Simulation summary

## rhombohedral Rh3 Tl4 [R$\bar{3}$m]
hybrid DFT (HSE06) results
remark: doubtful: it includes the strain energy of another functional's geometry
formation energy per atom: -0.05 eV atom⁻¹